First-principles data

With r2SCAN with the gap of HSE06, with independent particles, we obtain for pyrochlore Y2Mn2O7 a film k at 365 nm of 0.79 and a film n at 365 nm of 3.39.

Calculations on RbNbS3 (space group Cmc21) with r2SCAN with the gap of HSE06, with independent particles yield a film k at 365 nm of 0.87 and a film n at 365 nm of 2.84.

With r2SCAN with the gap of HSE06, with independent particles, we obtain for Sc2Zr2O7 (space group Fd-3m) a film k at 365 nm of 0.00 and a film n at 365 nm of 2.31.

With r2SCAN, with independent particles, we obtain for Heusler Co2MnGa (space group Fm-3m) a film k at 365 nm of 3.67 and a film n at 365 nm of 2.20.

Calculations on aluminium vanadate (AlVO4) (space group P-1) with r2SCAN+U with the gap of HSE06, with independent particles yield a film k at 365 nm of 0.00 and a film n at 365 nm of 2.15.

Calculations on rhombohedral bismuth ferrite with r2SCAN+U with the gap of HSE06, with independent particles yield a film k at 365 nm of 0.09 and a film n at 365 nm of 3.16.

With r2SCAN, with independent particles, we obtain for Cu3AsSeS3 (space group Cm) a film k at 365 nm of 1.63 and a film n at 365 nm of 2.62.

With r2SCAN, with independent particles, we obtain for Th6Sn2As (space group P-62m) a film k at 365 nm of 2.50 and a film n at 365 nm of 2.11.

With r2SCAN+U with the gap of HSE06, with independent particles, we obtain for MgNi4O8 (space group R-3m) a film k at 365 nm of 0.77 and a film n at 365 nm of 3.74.

Calculations on Sc7As3Te6 (space group C2/m) with r2SCAN+rVV10, with independent particles yield a film k at 365 nm of 1.98 and a film n at 365 nm of 2.77.

With r2SCAN, with independent particles, we obtain for Ti3Mn (space group Fm-3m) a film k at 365 nm of 2.98 and a film n at 365 nm of 3.45.

With r2SCAN, with independent particles, we obtain for TbCu2In (space group Fm-3m) a film k at 365 nm of 2.33 and a film n at 365 nm of 2.53.

With r2SCAN, with independent particles, we obtain for Li3Pd4Sb (space group I4/mmm) a film k at 365 nm of 2.30 and a film n at 365 nm of 1.64.

Calculations on beta-Cu2V2O7 (space group C2/c) with r2SCAN+U with the gap of HSE06, with independent particles yield a film k at 365 nm of 0.00 and a film n at 365 nm of 2.39.

With r2SCAN with the gap of HSE06, with independent particles, we obtain for GdI4 (space group C2/m) a film k at 365 nm of 0.04 and a film n at 365 nm of 2.21.

Calculations on Ca2Fe7O11 (space group C2/m) with r2SCAN+U with the gap of HSE06, with independent particles yield a film k at 365 nm of 0.49 and a film n at 365 nm of 2.73.

With r2SCAN, with independent particles, we obtain for Sc5Co2In4 (space group Pbam) a film k at 365 nm of 2.73 and a film n at 365 nm of 2.30.

With r2SCAN, with independent particles, we obtain for NbW2B4 (space group Immm) a film k at 365 nm of 2.43 and a film n at 365 nm of 2.15.

With r2SCAN, with independent particles, we obtain for germanium ditelluride (GeTe2) (space group P-3m1) a film k at 365 nm of 3.11 and a film n at 365 nm of 1.08.

With r2SCAN, with independent particles, we obtain for barium bismuthate (BaBiO3) (space group Pm-3m) a film k at 365 nm of 0.45 and a film n at 365 nm of 1.99.

With r2SCAN+rVV10, with independent particles, we obtain for Sc5GeTe4 (space group I4/m) a film k at 365 nm of 1.53 and a film n at 365 nm of 2.73.

With r2SCAN, with independent particles, we obtain for Er3TlN (space group Pm-3m) a film k at 365 nm of 2.38 and a film n at 365 nm of 2.10.

Calculations on GaAl3N4 (space group Pm) with r2SCAN with the gap of HSE06, with independent particles yield a film k at 365 nm of 0.00 and a film n at 365 nm of 2.16.

Calculations on ScCuIn2 (space group I4/mmm) with r2SCAN+rVV10, with independent particles yield a film k at 365 nm of 2.72 and a film n at 365 nm of 2.38.

With r2SCAN, with independent particles, we obtain for Ti2Ni2In (space group P42/mnm) a film k at 365 nm of 2.85 and a film n at 365 nm of 2.51.

With r2SCAN+rVV10, with independent particles, we obtain for ZrSnTe (space group I4/mmm) a film k at 365 nm of 1.95 and a film n at 365 nm of 3.17.

Calculations on Sr2RuTaO6 (space group C2/m) with r2SCAN, with independent particles yield a film k at 365 nm of 0.85 and a film n at 365 nm of 2.56.

Calculations on Ba4Nb25O40 (space group P2/m) with r2SCAN, with independent particles yield a film k at 365 nm of 1.07 and a film n at 365 nm of 2.27.

Calculations on Tl5Hg2Te5 (space group C2/m) with r2SCAN+rVV10, with independent particles yield a film k at 365 nm of 2.51 and a film n at 365 nm of 3.00.

Calculations on pseudobrookite-type magnesium dititanate with r2SCAN+U with the gap of HSE06, with independent particles yield a film k at 365 nm of 0.00 and a film n at 365 nm of 2.28.

Calculations on CuZnGaSe3 (space group Cm) with r2SCAN+rVV10 with the gap of HSE06, with independent particles yield a film k at 365 nm of 0.71 and a film n at 365 nm of 3.11.

With r2SCAN with the gap of HSE06, with independent particles, we obtain for Ba2Sc2O5 (space group Pbam) a film k at 365 nm of 0.00 and a film n at 365 nm of 2.09.